Within r2SCAN+rVV10, La₂OTe₂ in Ibam is found to have a ΔH_f of -2.6 eV atom⁻¹.
Within r2SCAN, Rh₂InSn₂ in Pmmn is found to have a ΔH_f of -0.4 eV atom⁻¹.